DFT results

Within LDA, CaPt5 (P6/mmm) is found to have a density of states within about 0.2 eV of the Fermi level of 0.555 states/eV per atom. Ga3AlAs4 (P-4m2) (+1% biaxial strain in the (001) plane) was studied in PBEsol, where its lowest optical phonon at the zone centre (negative if imaginary) equals 65.43 cm⁻¹.